Compound, Space group, Functional, Magnetization M [μB per atom]
KCu4Se4, "Fm-3, cubic", r2SCAN+rVV10, 0.00
AgCdVO4, "Cmcm, orthorhombic", r2SCAN+rVV10, 0.00
RuIrP, "F-43m, cubic", DFT (r2SCAN), 0.00
Mg2Ir2SbAs, P-4m2, DFT (r2SCAN), 0.00
Rb4Pt2In, R-3m, r2SCAN+rVV10, 0.00
KAsSe2, "C2/c, monoclinic", r2SCAN+rVV10, 0.00
AgAuCl2, "Pccm, orthorhombic", vdW-DF-cx, 0.00
ScPtGe, Pnma, DFT (r2SCAN), 0.00
antiperovskite Sc3InN, Pm-3m, DFT (PBEsol), 0.00
Zr2NH3, "P-3m1, trigonal", DFT (r2SCAN), 0.00
BiCrS3, "R3c, rhombohedral", r2SCAN+rVV10, 0.60
YF3 (yttrium fluoride), "Pm-3m, cubic", DFT (r2SCAN), 0.00